Simulation summary

monoclinic Ag$_{3}$NbS$_{2}$TeSe (Cm), biaxial ε$_{∥}$ = +1%, (001) plane / r2SCAN+D3(BJ)-ATM / average high-frequency dielectric constant: 5.335 / polarization-averaged long-wavelength refractive index: 2.310
rhombohedral K$_{3}$Ag$_{3}$BiP (R3m) / DFT (r2SCAN) / average high-frequency dielectric constant: 7.568 / polarization-averaged long-wavelength refractive index: 2.751
tetragonal Cs$_{2}$Rb$_{2}$OBr$_{2}$ (I4/mmm) / DFT (r2SCAN) / average high-frequency dielectric constant: 2.651 / polarization-averaged long-wavelength refractive index: 1.628
monoclinic In$_{2}$C$_{3}$N$_{6}$ (C2/m), using the Y$_{2}$C$_{3}$N$_{6}$ cell parameters / DFT-PBEsol (remark: doubtful) / average high-frequency dielectric constant: 6.883 / polarization-averaged long-wavelength refractive index: 2.624
tetragonal CuPS$_{3}$ (P4$_{2}$/mnm), at 2 GPa / DFT-PBEsol (remark: doubtful) / average high-frequency dielectric constant: 8.112 / polarization-averaged long-wavelength refractive index: 2.848
triclinic Na$_{2}$CdSnSe$_{3}$S (P1) / DFT-PBEsol / average high-frequency dielectric constant: 5.320 / polarization-averaged long-wavelength refractive index: 2.307
chalcopyrite CuBSe2 (I-42d), +1.5% biaxial strain in the (001) plane / DFT-PBEsol (remark: doubtful) / average high-frequency dielectric constant: 9.924 / polarization-averaged long-wavelength refractive index: 3.150
double perovskite Sr$_{2}$AlTaO$_{6}$ / SG4 / average high-frequency dielectric constant: 4.403 / polarization-averaged long-wavelength refractive index: 2.098 / optical anisotropy Δn (n$_{e}$ − n$_{o}$): 0.000
tetragonal Al$_{5}$P$_{2}$Sb$_{3}$ (I$\bar{4}$m2) / DFT-PBEsol (remark: doubtful) / average high-frequency dielectric constant: 10.79 / polarization-averaged long-wavelength refractive index: 3.284
orthorhombic InGa$_{2}$Al$_{2}$N$_{5}$ (Imm2) / DFT-PBEsol / average high-frequency dielectric constant: 5.769 / polarization-averaged long-wavelength refractive index: 2.402
KAlSbH (R3m) / r2SCAN+D4 / average high-frequency dielectric constant: 6.072 / polarization-averaged long-wavelength refractive index: 2.464 / optical anisotropy Δn (n$_{e}$ − n$_{o}$): -0.625
Zn2PN3 (Cmc21), -1% biaxial strain in the (010) plane / r2SCAN+D4 / average high-frequency dielectric constant: 5.001 / polarization-averaged long-wavelength refractive index: 2.236
tetragonal Ca$_{4}$BiS$_{2}$I (I4/mmm) / HLE16 / average high-frequency dielectric constant: 5.779 / polarization-averaged long-wavelength refractive index: 2.404
trigonal ZrSn$_{2}$S$_{3}$Se$_{3}$ (P3m1) / r2SCAN+D3(BJ)-ATM (remark: doubtful) / average high-frequency dielectric constant: 8.024 / polarization-averaged long-wavelength refractive index: 2.833
ZnZrF6 (R-3), -1.6% uniaxial strain along [0001] / DFT (r2SCAN) / average high-frequency dielectric constant: 2.118 / polarization-averaged long-wavelength refractive index: 1.455 / optical anisotropy Δn (n$_{e}$ − n$_{o}$): -0.003
triclinic Cs$_{2}$Sn$_{2}$Te$_{5}$S (P1) / DFT-PBEsol (remark: doubtful) / average high-frequency dielectric constant: 8.919 / polarization-averaged long-wavelength refractive index: 2.986
monoclinic NaYAs$_{2}$O$_{7}$ (C2) / DFT (r2SCAN) / average high-frequency dielectric constant: 2.896 / polarization-averaged long-wavelength refractive index: 1.702
hexagonal MgCdZnSe$_{3}$ (P6$_{3}$mc) / DFT-PBEsol (remark: doubtful) / average high-frequency dielectric constant: 6.507 / directionally averaged lattice thermal conductivity κ$_{L}$ at 300 K: 5.176 W m-1 K-1 / 300 K lattice thermal conductivity (LTC) transverse to the c axis: 5.884 W m-1 K-1 / lattice thermal conductivity κ$_{L}$ along c at 300 K: 3.759 W m-1 K-1 / average κ$_{L}$ at 300 K (isotopically pure): 5.346 W m-1 K-1 / polarization-averaged long-wavelength refractive index: 2.551
monoclinic K$_{4}$PdPtS$_{4}$ (Cm) / DFT-PBEsol / average high-frequency dielectric constant: 5.530 / polarization-averaged long-wavelength refractive index: 2.352
orthorhombic MgZn$_{3}$Se$_{3}$Te (Amm2) / DFT (r2SCAN) / average high-frequency dielectric constant: 6.153 / polarization-averaged long-wavelength refractive index: 2.480
TeSeO6 (R-3), 1 + 1 superlattice / DFT-PBEsol (remark: doubtful) / average high-frequency dielectric constant: 6.462 / directionally averaged lattice thermal conductivity κ$_{L}$ at 300 K: 42.16 W m-1 K-1 / 300 K lattice thermal conductivity (LTC) transverse to the c axis: 36.81 W m-1 K-1 / lattice thermal conductivity κ$_{L}$ along c at 300 K: 52.85 W m-1 K-1 / average κ$_{L}$ at 300 K (isotopically pure): 43.25 W m-1 K-1 / polarization-averaged long-wavelength refractive index: 2.542
CsRb2InBr3Cl (Pm), +1.6% biaxial strain in the (001) plane, other dimensions held / DFT-PBEsol / average high-frequency dielectric constant: 3.027 / polarization-averaged long-wavelength refractive index: 1.740
Sr6Sb2AsBr3 (C2/m) / r2SCAN+D3(BJ) / average high-frequency dielectric constant: 5.390 / polarization-averaged long-wavelength refractive index: 2.321
cubic BaSrTi$_{2}$O$_{6}$ (Fm$\bar{3}$m) / HLE16 / average high-frequency dielectric constant: 6.543 / polarization-averaged long-wavelength refractive index: 2.558 / optical anisotropy Δn (n$_{e}$ − n$_{o}$): 0.000 [lab value: Ba0.5Sr0.5TiO3 (alloy, Pm-3m): electronic permittivity = 5.43 (298 K, square of refractive index, film deposited at 25% OMR, refractive index squared), refractive index = 2.37 (film, at 600 nm, 298 K)]